compound; system; functional; remark; result
a-Al2O3 (7.2 OH/nm²); Al atom (bonded to H and 2 C, and to O of the surface) of intact adsorbed AlHMe2, surface concentration Γ = 0.90 nm⁻²; PBEsol ΔSCF on r2SCAN+rVV10 geometries; "its lab check passed, but had no case like this; one small patch, and a learned potential made the glass; the surface is metastable, as it has a lower form; a bond of the surface opens"; Al 2p3/2 relative binding energy (substrate line set to zero) -1.37 eV
bare NiAl (110) substrate; "surface Al atom (bonded to 6 Ni and 4 Al, and to N and Si of the adsorbate; level with the adsorbate-free surface's top heavy atom) beside reacted trisilylamine (split into H7NSi3 (on Al and Ni) and 2 × H (on Ni)), surface concentration Γ = 1.08 nm⁻²"; RPBE ΔSCF on r2SCAN+rVV10 geometries; "its lab check passed, but had no case like this; other products may be lower"; Al 2p3/2 relative binding energy (substrate line set to zero) 0.59 eV
bare AlN (10-10) substrate; "surface Al atom (bonded to 3 N, and to C of the adsorbate; 0.1 Å above the adsorbate-free surface's top heavy atom) beside reacted CF2 (split into CF (on Al and N) and F (on Al)), surface concentration Γ = 1.08 nm⁻²"; r2SCAN ΔSCF on r2SCAN+rVV10 geometries; "its lab check passed, but had no case like this; other products may be lower"; "Al 2p3/2 relative binding energy (substrate line set to zero) 0.89 eV; Al 2p3/2 initial-state shift vs. the substrate line 0.78 eV; final-state contribution to the Al 2p3/2 core-level shift relative to the substrate peak 0.11 eV"
adsorbate-free Si(100) with buckled Si-Si dimers in a p(2×2) arrangement; Al atom (bonded to 2 C and Cl, and to Si of the surface) of intact adsorbed AlMe2Cl, surface concentration Γ = 0.85 nm⁻²; r2SCAN ΔSCF on r2SCAN+rVV10 geometries; "not checked against measurements; partly dissociated, with a bond stretched by over 18%; at best metastable, as a reacted form is lower"; "Al 2p3/2 XPS chemical shift vs. gas-phase Al(CH3)2Cl (its Al bonded to 2 C and Cl) -2.47 eV; initial-state part of the Al 2p3/2 shift (relative to Al bonded to 2 C and Cl in gaseous AlMe2Cl) -0.23 eV; final-state (screening) part of the Al 2p3/2 shift (relative to Al bonded to 2 C and Cl in gaseous AlMe2Cl) -2.24 eV"
amorphous InGaZnO4 with 6.9 OH per nm²; "Al atom (in C2H6Al; bonded to 2 C, and to 2 O of the surface) of the adsorbed product of the step O-H* + AlMe3 → O-AlMe2* + CH4, coverage 0.86 per nm²"; r2SCAN ΔSCF on r2SCAN+rVV10 geometries; "not checked against measurements; one small patch, and a learned potential made the glass; the surface is metastable, as it has a lower form; the product may have lower forms"; "EB(Al 2p3/2) − EB(Al 2p3/2, Al bonded to 3 C in gaseous AlMe3) -1.84 eV; initial-state part of the Al 2p3/2 shift (relative to Al bonded to 3 C in gaseous AlMe3) -0.73 eV; final-state (screening) part of the Al 2p3/2 shift (relative to Al bonded to 3 C in gaseous AlMe3) -1.11 eV"
β-Si3N4(0001) surface with 6.0 NH2 and 6.0 NH groups per nm²; "Al atom (in C4H10AlO; bonded to O and C, and to 3 N of the surface) of the adsorbed product of the step N-H* + AlMe2(OiPr) → N-AlMe(OiPr)* + CH4, surface concentration Γ = 0.67 nm⁻²"; HSE06 ΔSCF on r2SCAN+rVV10 geometries; "not checked against measurements; the product may have lower forms"; ΔBE(Al 2p3/2) vs. Al bonded to O and 2 C in AlMe2(OiPr) gas -2.23 eV
bare TiN (100) substrate; Al atom (bonded to 3 C, and to N of the surface) of intact adsorbed AlEt3, surface concentration Γ = 0.86 nm⁻²; RPBE ΔSCF on r2SCAN+rVV10 geometries; "not checked against measurements; the hole is probably overscreened in this small cell"; core-level Al 2p3/2 binding-energy shift (relative to Al bonded to 3 C in gaseous AlEt3, after adding the adsorbate-free surface's work function) -2.86 eV
bare RuAl (110) substrate; "surface Al atom (bonded to 6 Ru and 3 Al, and to O of the adsorbate; level with the adsorbate-free surface's top heavy atom; one of 2 alike) beside reacted SiMe3(OMe) (split into C3H9OSi (on Al and Ru) and CH3 (on Al and Ru)), surface concentration Γ = 1.00 nm⁻²"; RPBE ΔSCF on r2SCAN+rVV10 geometries; "its lab check passed, but had no case like this; other products may be lower"; Al 2p3/2 relative binding energy (substrate line set to zero) 0.60 eV
non-crystalline SiO2 carrying 4.1 Si-CH3 terminations per nm² of surface; Al atom (bonded to O and 2 C, and to O of the surface) of intact adsorbed AlMe2(OiPr), surface concentration Γ = 0.69 nm⁻²; r2SCAN ΔSCF on r2SCAN+rVV10 geometries; "not checked against measurements; one small patch, and a learned potential made the glass"; "ΔBE(Al 2p3/2) vs. Al bonded to O and 2 C in AlMe2(OiPr) gas -0.90 eV; initial-state part of the Al 2p3/2 shift (relative to Al bonded to O and 2 C in gaseous AlMe2(OiPr)) 0.02 eV; final-state (screening) part of the Al 2p3/2 shift (relative to Al bonded to O and 2 C in gaseous AlMe2(OiPr)) -0.92 eV"
hydroxyl-covered wurtzite-type ZnO(0001) bearing 5.6 bridge-bonded OH groups per square nanometer; "Al atom (in C2H6Al; bonded to 2 C, and to 2 O of the surface) of reacted AlMe2Cl (split into C2H6Al (on O) and Cl (on Zn)), surface concentration Γ = 0.92 nm⁻²"; r2SCAN ΔSCF on r2SCAN+rVV10 geometries; "not checked against measurements; the slab has an unscreened polarization field; other products may be lower"; "Al 2p3/2 XPS chemical shift vs. gas-phase Al(CH3)2Cl (its Al bonded to 2 C and Cl) -4.51 eV; initial-state part of the Al 2p3/2 shift (relative to Al bonded to 2 C and Cl in gaseous AlMe2Cl) -3.28 eV; final-state (screening) part of the Al 2p3/2 shift (relative to Al bonded to 2 C and Cl in gaseous AlMe2Cl) -1.23 eV"
Ru(0001) with a quarter monolayer of atomic oxygen adsorbed at hcp hollows in a (2×2) arrangement; "Al atom (in CH3Al; bonded to C, and to O and 2 Ru of the surface) of reacted AlHMe2 (split into CH4Al (on O and Ru) and CH3 (on Ru)), surface concentration Γ = 0.99 nm⁻²"; RPBE ΔSCF on r2SCAN+rVV10 geometries; "not checked against measurements; other products may be lower"; core-level Al 2p3/2 binding-energy shift (relative to Al bonded to H and 2 C in gaseous AlHMe2, after adding the adsorbate-free surface's work function) -1.64 eV
clean Si-Co-Si trilayer-terminated CoSi2(111); "Al atom (in CH3Al; bonded to C, and to 3 Si and 3 Co of the surface) of reacted AlMe3 (split into CH3Al (on Co and Si) and 2 × CH3 (on Si)), surface concentration Γ = 0.91 nm⁻²"; PBEsol ΔSCF on r2SCAN+rVV10 geometries; "not checked against measurements; other products may be lower"; core-level Al 2p3/2 binding-energy shift (relative to Al bonded to 3 C in gaseous AlMe3, after adding the adsorbate-free surface's work function) -1.45 eV